Computed values

Compound	Theory	Remark	Result
the reaction Hf(NH)Cl* → Hf(HCl)N* on Hf/N-terminated HfN(100)	harmonic transition-state theory on rev-vdW-DF2	this method missed its lab check on barriers; the program warned about an electronic state; probably too high; no saddle, and the path may rise further; a reactant or product has no intact minimum	lg(k$_{fwd}$/s⁻¹) at 200 °C -19.5; lg(k$_{fwd}$/s⁻¹) at 300 °C -13.5; lg(k$_{fwd}$/s⁻¹) at 400 °C -9.3
the reaction Ni(CH3N(CH2)CH2CH2N(CH3)CH3)* → Ni* + CH3N(CH2)CH2CH2N(CH3)CH3* on Al/Ni-terminated NiAl(110)	harmonic transition-state theory on RPBE//rev-vdW-DF2	the saddle has no imaginary mode on a rigid slab; DFT didn't follow the whole path	lg(k$_{fwd}$/s⁻¹) at 200 °C 1.1; lg(k$_{fwd}$/s⁻¹) at 300 °C 3.1; lg(k$_{fwd}$/s⁻¹) at 400 °C 4.5; 300 °C reverse rate constant per site at unit coverages, log10(k/s⁻¹) 10.1